DFT-r2SCAN predicts that an O atom (neighbours Zn at 1.95 Å (which has 4 O), Zn at 2.06 Å (4 O), In at 2.13 Å (5 O), In at 2.26 Å (4 O); 3.2 Å from the defect) at an O vacancy holding one H (charge 0; as H on metal; the missing O was bonded to 2 In and 1 Ga; nearest metals Ga at 2.0 Å, In at 2.3 Å, In at 2.9 Å, Ga at 3.0 Å and In at 3.5 Å) in a-InGaZnO4 at a low density of 5.24 g/cm³ (remark: not checked against measurements; a learned potential made the glass; it may ionize in a larger cell; this form is never the stable one in HSE06) has an isotropic ¹⁷O hyperfine coupling of -105 MHz, a principal ¹⁷O hyperfine value (smallest in size) of -96.0 MHz, a principal ¹⁷O hyperfine value (middle in size) of -96.0 MHz and a principal ¹⁷O hyperfine value (largest in size) of -123 MHz.
DFT-r2SCAN predicts that an O atom (neighbours Zn at 1.97 Å (which has 4 O), Zn at 1.98 Å (4 O), Zn at 2.02 Å (3 O), Zn at 2.05 Å (4 O); 3.86 Å from the defect) at an O vacancy holding one H (charge 0; as H on metal; the missing O was bonded to 1 Ga and 3 Zn; nearest metals Zn at 1.7 Å, Zn at 2.0 Å, Zn at 2.1 Å, Ga at 2.2 Å and Zn at 3.3 Å) in amorphous Ga-Zn-O with Ga:Zn = 1:2 (remark: not checked against measurements; a learned potential made the glass; this form is never the stable one in HSE06) has an isotropic ¹⁷O hyperfine coupling of -32.9 MHz, a principal ¹⁷O hyperfine value (smallest in size) of -26.2 MHz, a principal ¹⁷O hyperfine value (middle in size) of -26.3 MHz and a principal ¹⁷O hyperfine value (largest in size) of -46.3 MHz.